Task: estimate the DFT-r2SCAN result for the He–vacancy complex in cubic Pt (space group Fm$\bar{3}$m) (He at a site neighboring 12 Pt) (remark: run without spin, though r2SCAN would give the crystal moments).
Answer: Bader charge of He -0.07 e and Bader volume of He 5.2 Å³